DFT results

Ba3P2S8 (P-3m1) | rSCAN | onset energy of strong light absorption (abs. coeff. 10/μm): 3.757 eV | reflectance at 589 nm: 17.18 % | RI at 589 nm: 2.416 | optical constant k at λ = 589 nm: 0.000 | RI at 193 nm: 2.233 | optical constant k at λ = 193 nm: 1.685